Relaxed structures from a DFT study of the aqueous cleavage of the Ge-N bond of GeF3-NH2 (a cluster model of the oxidised surface of a nitride of Ge) by HF; 3 further explicit waters

They can include metastable forms and fragments. Learned potentials proposed many of the starting structures.

The reactants' complex (4 F, 1 Ge, 9 H, 1 N and 3 O atoms, singlet), relaxed in B3LYP-D4 in a continuum of water:
18
pbc="F F F"
F 1.876 1.256 3.038
Ge 1.719 0.591 1.433
F 3.362 0.465 0.882
F 1.041 1.917 0.523
N 0.803 -0.928 1.171
F -2.04 -0.291 1.611
O 0.663 -1.494 -1.651
O -1.456 0.068 -2.358
O -1.802 1.414 -0.085
H -0.184 -0.831 1.454
H 1.23 -1.716 1.669
H -1.958 0.436 0.895
H 0.499 -2.443 -1.759
H 0.736 -1.355 -0.677
H -1.181 0.623 -3.104
H -0.678 -0.517 -2.165
H -1.678 0.949 -0.964
H -0.953 1.856 0.088

The products' complex (4 F, 1 Ge, 9 H, 1 N and 3 O atoms, singlet), relaxed in B3LYP-D4 in a continuum of water:
18
pbc="F F F"
F 2.05 2.129 0.614
Ge 1.53 0.386 0.789
F 0.644 -1.227 1.011
F 1.712 0.511 2.598
N -1.019 -1.8 -1.103
F 1.088 0.317 -0.977
O 3.165 -0.358 0.487
O -2.117 0.83 -0.862
O -0.342 1.18 1.099
H -1.536 -0.899 -1.152
H -1.673 -2.576 -0.956
H 3.673 -0.391 1.311
H -0.283 2.134 1.281
H -3.038 0.944 -0.574
H -0.504 -1.951 -1.976
H -0.349 -1.731 -0.309
H -2.011 1.423 -1.623
H -0.989 1.079 0.341

An intermediate (4 F, 1 Ge, 9 H, 1 N and 3 O atoms, singlet), relaxed in B3LYP-D4 in a continuum of water:
18
pbc="F F F"
F -0.339 -0.878 1.165
Ge 0.789 0.494 0.815
F 0.946 0.965 2.551
F 1.95 1.768 0.249
N 2.336 -0.766 1.036
F -0.617 1.631 0.576
O 0.679 -0.066 -1.083
O -3.025 0.875 -0.471
O -1.572 -0.842 -1.973
H 2.144 -1.46 1.766
H 3.188 -0.262 1.303
H -3.592 0.485 0.211
H 1.011 0.609 -1.699
H -2.22 -0.301 -1.447
H -2.229 1.19 0.007
H 2.537 -1.277 0.17
H -1.749 -1.766 -1.737
H -0.237 -0.4 -1.44

An intermediate (4 F, 1 Ge, 9 H, 1 N and 3 O atoms, singlet), relaxed in B3LYP-D4 in a continuum of water:
18
pbc="F F F"
F 1.707 1.55 2.001
Ge 1.376 -0.071 1.24
F -0.245 -0.048 1.993
F 2.636 -0.802 2.251
N 1.579 0.565 -0.483
F 0.973 -1.765 0.612
O -0.851 0.611 -1.483
O -1.075 -1.943 -1.194
O -2.116 1.524 0.581
H 2.06 -0.111 -1.083
H 2.091 1.451 -0.508
H -0.331 -2.031 -0.558
H 0.136 0.68 -1.127
H -1.425 1.003 -0.733
H -0.825 -2.477 -1.964
H -1.026 -0.397 -1.47
H -1.625 1.021 1.259
H -3.039 1.239 0.665

An intermediate (4 F, 1 Ge, 9 H, 1 N and 3 O atoms, singlet), relaxed in B3LYP-D4 in a continuum of water:
18
pbc="F F F"
F -0.886 2.262 1.883
Ge -1.269 1.444 0.323
F -1.654 -0.045 1.181
F -2.545 2.607 -0.017
N 0.522 1.783 -0.29
F -1.628 0.598 -1.252
O -0.992 -2.09 -1.488
O 0.911 -2.486 0.448
O 2.169 -0.106 0.789
H 0.593 1.732 -1.313
H 0.848 2.709 0.015
H -1.229 -1.142 -1.472
H 0.215 -2.361 -0.245
H -0.651 -2.25 -2.381
H 1.712 -0.985 0.709
H 0.429 -2.768 1.24
H 2.271 0.043 1.742
H 1.183 1.055 0.129

An intermediate (4 F, 1 Ge, 9 H, 1 N and 3 O atoms, singlet), relaxed in B3LYP-D4 in a continuum of water:
18
pbc="F F F"
F -1.233 -2.369 0.727
Ge -1.378 -0.619 0.521
F -2.729 -0.566 1.723
F -2.455 0.004 -0.734
N -0.309 0.597 1.439
F -0.213 2.762 0.261
O -0.062 -0.82 -0.917
O 2.173 -1.966 -0.202
O 0.483 1.46 -2.026
H -0.628 0.714 2.405
H 0.666 0.279 1.463
H 0.81 -1.255 -0.638
H 0.16 0.048 -1.402
H 2.839 -1.318 0.08
H 2.034 -2.532 0.574
H -0.277 1.836 0.797
H 0.225 2.076 -1.304
H -0.105 1.671 -2.769

An intermediate (4 F, 1 Ge, 9 H, 1 N and 3 O atoms, singlet), relaxed in B3LYP-D4 in a continuum of water:
18
pbc="F F F"
F -1.038 -2.314 0.852
Ge -1.333 -0.608 0.518
F -2.658 -0.584 1.738
F -2.445 -0.031 -0.722
N -0.325 0.719 1.442
F -0.178 2.782 0.032
O -0.021 -0.758 -0.877
O 2.247 -1.808 -0.171
O 0.438 1.441 -2.038
H -0.736 0.928 2.359
H 0.64 0.399 1.593
H 0.864 -1.176 -0.601
H 0.173 0.122 -1.406
H 2.405 -1.681 0.779
H 2.247 -2.771 -0.296
H -0.27 1.666 0.836
H 0.184 2.062 -1.284
H -0.192 1.614 -2.754

An intermediate (4 F, 1 Ge, 9 H, 1 N and 3 O atoms, singlet), relaxed in B3LYP-D4 in a continuum of water:
18
pbc="F F F"
F 1.661 -0.529 0.215
Ge 0.754 -0.62 -1.374
F -0.113 -0.598 -2.976
F 2.239 -1.148 -2.17
N 0.48 1.3 -1.246
F -1.815 1.654 0.307
O 0.657 -0.298 2.774
O -1.675 -0.447 1.42
O -0.394 -1.777 -0.65
H 0.363 1.726 -2.174
H 1.266 1.763 -0.772
H -0.902 -0.367 2.043
H 1.144 -0.334 1.924
H -1.779 0.73 0.822
H -1.036 -2.083 -1.313
H 0.866 0.571 3.149
H -0.384 1.5 -0.691
H -1.334 -1.043 0.712
